Calculated properties

r2SCAN+rVV10 gives antipolar orthorhombic (Pbca) Hf0.5Zr0.5O2 with Ho on 12.5% of the cation sites and compensating vacancies on 3.12% of the O sites (stress-free, one quasi-random Hf14Zr14Ho4O62 cell) an effective number of nearest neighbors of Ho of 6.7, an average bond length lav of Ho of 2.285 Å, an effective number of nearest neighbors of Hf of 6.6, an average bond length lav of Hf of 2.125 Å, an effective number of nearest neighbors of Zr of 6.6 and an average bond length lav of Zr of 2.142 Å.